Calculated properties

crystal, symmetry, functional, result
BeMgN4Si2, Pc, an optimally tuned hybrid (PBE-based), calculated band gap indirectness (E_dir − Eg) from the optimally tuned hybrid 0.30 eV; optimally tuned αSR 29.4 %; mean-square spread of the Wannier orbital chosen for optimal tuning 1.23 Å²
Ge2I2Te, R-3m, "an optimally tuned hybrid (PBE-based, with a spin-orbit correction)", calculated band gap indirectness (E_dir − Eg) from the optimally tuned hybrid 0.00 eV